We ran r2SCAN+rVV10 on the interface between Au(001) and rutile-structured TiO2(110) and found that its spacing is 1.93 Å.

We ran r2SCAN+rVV10 on VRh3(110) (Pm-3m) grown on LaGaO3(001) (Pnma) (remark: this method failed a lab check: work of separation) and found that its work of separation is 2.56 J/m².

We ran r2SCAN+rVV10 on RuSi(100) (P2_13) grown on RbH(100) (Fm-3m) and found that its work of separation is 1.30 J/m², its shortest distance across is 1.71 Å and its interface dipole is 4.06 eV.

When Pm-3m LaAlO3(110) on P42/mnm TiO2(110) is calculated with r2SCAN+rVV10 with HSE06 band edges, the valence offset (film less substrate) is -0.127 eV and the conduction offset (film less substrate) is 1.37 eV.

We ran r2SCAN+rVV10 on Pt(110) (Fm-3m) grown on LaAsTe(101) (Pnma), fit 2 (remark: this method failed a lab check: work of separation) and found that its work of separation is 2.25 J/m².

When I4/mcm Ta2Ni(110) on C2/m TaAs2(10-1), fit 4 is calculated with r2SCAN+rVV10, the work of separation is 3.56 J/m², the shortest distance across is 2.46 Å and the contact potential is -1.09 eV.

When Ir(001) on HfO2(001) (tetragonal zirconia structure) is calculated with r2SCAN+rVV10 (remark: this method failed a lab check: a work of adhesion's change between two substrates), the work of separation is 1.82 J/m², the work of adhesion (at most twice the metal's surface energy) is 1.82 J/m² and the contact angle is 119 degrees.

When K2NiF4-type barium orthostannate is calculated with HSE06, the least vertical distance from the electrons' band to the next, near its edge, in HSE06, up to 5 eV is 1.28 eV.

When Nb(100) (Im-3m) grown on ZnSiN2(010) (Pna2_1) is calculated with r2SCAN+rVV10 (remark: this method failed a lab check: work of separation), the work of separation is 3.05 J/m².

We ran r2SCAN+rVV10 with HSE06 band edges on the SrIn2O4(001) (Pnma)/AgScO2(01-12) (R-3m) interface and found that its valence offset (film less substrate) is -0.910 eV and its conduction offset (film less substrate) is -0.944 eV.

When barium copper sulfur fluoride (P4/nmm) is calculated with an optimally tuned hybrid (PBE-based, with a spin-orbit correction), the calculated excess of the least direct gap over the band gap, by the optimally tuned hybrid is 0.00 eV.

We ran r2SCAN+rVV10 on Ag(100) (Fm-3m) grown on SrZn2As2(10-11) (P-3m1) and found that its shortest distance across is 2.57 Å and its interface dipole is 0.888 eV.

We ran r2SCAN on the (116) surface of Pr2InH2 (I4/mmm) and found that its surface energy is 1.1 J/m².

We ran r2SCAN+rVV10 with HSE06 band edges on R-3m Cs2O(0001) on R-3m Ba2NF(01-12), fit 3 and found that its valence offset (film less substrate) is -0.591 eV and its conduction offset (film less substrate) is -0.162 eV.

When AuSn(10-10) (P6_3/mmc) grown on CaB2O4(001) (Pbcn) is calculated with r2SCAN+rVV10, the shortest distance across is 2.28 Å and the interface dipole is 1.10 eV.

We ran HSE06+SOC on the AlxGa1−xN (x = 0.1875)/InxAl1−xN (x = 0.1875) heterojunction on GaN(0001) and found that its electron barrier from the first layer into the second is 0.0854 eV, its calculated first layer's gap is 3.57 eV and its calculated second layer's gap is 3.67 eV.

We ran r2SCAN+rVV10 on P-4m2 AlGaAs2(001) [zincblende (100)] on P42/mnm TiO2(100) and found that its work of separation is 0.392 J/m², its shortest distance across is 1.96 Å and its interface dipole is -0.272 eV.

We ran r2SCAN+rVV10 on KLuS2(0001) (R-3m) grown on Ca3GeO(110) (Imma) and found that its work of separation is 0.765 J/m², its shortest distance across is 2.81 Å and its interface dipole is -3.89 eV.

We ran r2SCAN+rVV10 with HSE06 band edges on a bilayer with In2Se3-down on top of SnSe2 (remark: unreliable, as it has next to no gap; this method failed a lab check: barrier for holes) and found that its hole barrier from the lower sheet into the upper is -0.956 eV.

We ran r2SCAN+rVV10 on ScPt(110) (Pm-3m) grown on BiGaO3(001) (Pcca) (remark: this method failed a lab check: work of separation) and found that its work of separation is 1.68 J/m².

We ran r2SCAN on Zr3Ir on amorphous ZrO2 (remark: a learned potential made the glass; this method failed a lab check: effective work function on HfO₂) and found that its effective work function is 3.68 eV.

We ran r2SCAN+rVV10 with HSE06 band edges on a bilayer with MoSSe on top of MoxW1−xSe2 (x = 0.5) and found that its electron barrier from the lower sheet into the upper is 0.0177 eV.

We ran r2SCAN+rVV10 on Ba3V2O8(0001) (R-3m) grown on LaYO3(110) (Pnma) and found that its work of separation is 1.26 J/m², its shortest distance across is 2.49 Å and its interface dipole is -1.34 eV.

When P21/m TaSe3(001) on P63/mmc MoS2(0001) is calculated with r2SCAN+rVV10, the shortest distance across is 3.14 Å and the interface dipole is 0.182 eV.

We ran r2SCAN+rVV10 with HSE06 band edges on HgCdTe2(100) (P-4m2) [zincblende (110)] contacted by WTe2(001) (Pmn2_1) (remark: this method failed a lab check: a barrier's change between two metals on one substrate) and found that its electron barrier is 0.0249 eV and its hole barrier is 0.408 eV.

We ran r2SCAN+rVV10 on Pd(100) (Fm-3m) grown on Cu(100) (Fm-3m) and found that its work of separation is 3.72 J/m², its shortest distance across is 2.45 Å and its contact potential is 0.508 eV.

When TiN(100) (Fm-3m) grown on MgGeO3(110) (C2/c) is calculated with r2SCAN+rVV10 (remark: this method failed a lab check: work of separation), the work of separation is 0.866 J/m².

We ran r2SCAN on PrRh2Si2 (I4/mmm) and found that its density is 7.79 g/cm³, its energy above competing phases is -85 meV/atom and its states at Fermi level is 0.51 per eV per atom.

We ran r2SCAN+rVV10 on Pm-3m TiIr3(110) on P63/mmc AuSn(0001) and found that its work of separation is 3.37 J/m², its shortest distance across is 2.59 Å and its contact potential is 0.422 eV.

We ran r2SCAN on the (1 1 0) surface plane of calcium pyroniobate (Fd-3m) and found that its surface energy is 1.4 J/m².

When Pnna SnWO4(110) on Fd-3m C(100), fit 3 is calculated with r2SCAN+rVV10, the work of separation is 0.674 J/m², the shortest distance across is 1.38 Å and the interface dipole is -0.573 eV.

When the BeSe(110) (F-43m)/MoO3(100) (Pnma) interface is calculated with r2SCAN+rVV10 with HSE06 band edges, the valence offset (film less substrate) is 2.69 eV and the conduction offset (film less substrate) is 2.82 eV.